Within hybrid DFT (HSE06), Sn on Ga's site in CuAu-ordered GaAlAs2 (space group P-4m2) (an ordered alloy) is found to have a nearest-neighbour Sn–As distance, charge state +1 of 2.58 Å and a tin displacement from the lattice site in the +1 charge state of 0.00 Å.